DFT results

With r²SCAN, we obtain for a N_O center in rutile tin dioxide (remark: N_O(+4) may not be converged; the host may rearrange around N_O(+4)) a metastable (+4/+3) transition level above the valence band of -0.06 eV.

With HSE06, we obtain for a nearest-neighbor Zn_Ga–V_N pair in wurtzite gallium nitride [P6_3mc, hexagonal] a metastable (+2/+1) double donor level above the valence band of 0.97 eV, a metastable (+2/+1) double donor level below the conduction band of 2.23 eV, a metastable (+1/0) donor level above the valence band of 0.83 eV and a metastable (+1/0) donor level below the conduction band of 2.37 eV.

With r²SCAN, we obtain for a nearest-neighbor Al_Si–F_O pair in disilicon dinitride oxide [Cmc2_1, orthorhombic] a metastable (0/-1) acceptor level above the valence band of 4.85 eV and a metastable (-1/-2) double acceptor level above the valence band of 3.49 eV.

Calculations on a nearest-neighbor Al_Hf–Ca_Hf pair in monoclinic hafnia [P2_1/c, monoclinic] with HSE06 (remark: the host may rearrange around Al_Hf–Ca_Hf(-1)) yield a metastable (-1/-2) double acceptor level above the valence band of 2.01 eV and a metastable (-1/-2) double acceptor level below the conduction band of 3.68 eV.

Calculations on As on Si's site next to interstitial O in α-quartz SiO2 [P3221] with HSE06 (remark: the host may rearrange around As_Si–O_i(-3); As_Si–O_i(-3) may not be converged) yield a metastable (-2/-3) triple acceptor level above the valence band of 6.25 eV and a metastable (-2/-3) triple acceptor level below the conduction band of 1.53 eV.

With HSE06, we obtain for a C_Al center in α-aluminum oxide a metastable (-1/-2) double acceptor level above the valence band of 6.22 eV and a metastable (-1/-2) double acceptor level below the conduction band of 1.89 eV.

Calculations on Ta on Hf's site in HfZrO4 [Pc] (an ordered alloy) with HSE06 yield a metastable (-1/-2) double acceptor level above the valence band of 5.23 eV and a metastable (-1/-2) double acceptor level below the conduction band of 0.35 eV.

With r²SCAN, we obtain for a nearest-neighbor N_O–V_O pair in IGZO [P2/m, monoclinic] (ordered alloy structure) (remark: the host may rearrange around N_O–v_O(+4); N_O–v_O(+4) may not be converged) a metastable (+5/+4) transition level above the valence band of -0.73 eV and a metastable (+4/+3) transition level above the valence band of 0.17 eV.